| Crystal | Case | Theory | Remark | avg. phonon-defect relaxation rate 1/τ_def (f = 2 THz) [ns⁻¹] | avg. phonon-defect relaxation rate 1/τ_def (f = 3 THz) [ns⁻¹] | avg. phonon-defect relaxation rate 1/τ_def (f = 4 THz) [ns⁻¹] | avg. phonon-defect relaxation rate 1/τ_def (f = 6 THz) [ns⁻¹] | avg. phonon-defect relaxation rate 1/τ_def (f = 8 THz) [ns⁻¹] | avg. phonon-defect relaxation rate 1/τ_def (f = 12 THz) [ns⁻¹] |
|---|---|---|---|---|---|---|---|---|---|
| 4H-SiC | O substituting for C, 4H polytype, C(h) site, q = +2, no phonon-carrier scattering, defect concentration 1×10²⁰ cm⁻³ | HSE06 (partly with r²SCAN force constants) + T-matrix and Boltzmann transport | the same calculation in r2SCAN missed its lab check on dopants that give free carriers; the defect's scattering is probably a little low | 0.15 | 1.0 | 5.4 | 200 | 51 | 63 |